amorphous gallium-germanium-tellurium (12 at.% Ga, 6 at.% Ge and 82 at.% Te) by r²SCAN+rVV10 (remark: a learned potential made the glass) => density 5.500 g/cm³, Young's modulus 21.007 GPa, mean coordination 2.603, mean bond length 2.728 Å, formation energy -0.024 eV/atom
amorphous germanium-sulfur (33 at.% Ge and 67 at.% S) by r²SCAN+rVV10 (remark: a learned potential made the glass) => density 2.70 g/cm³
a-In-Zn-Zr-O (cation ratio In:Zn:Zr = 48:26:26) by r²SCAN+rVV10 (remark: a learned potential made the glass) => density 6.11 g/cm³
a-La-Si-Ti-O (cation ratio La:Si:Ti = 55:35:10) by a learned potential => density 4.899 g/cm³, number density 67.790 atoms/nm³, mean coordination of the cations 6.014